formula; space group; system; method; average electron effective mass [m_0]
ZrSSe; -; sheet, -1.6% biaxial strain in its plane; WC; 0.34
In2Ga2SSe3; -; sheet; DFT (PBE); 0.21
TiSiO4; F-43m; -; WC; 3.61
rhombohedral In5AlN6; R3, rhombohedral; -; DFT (r2SCAN); 0.08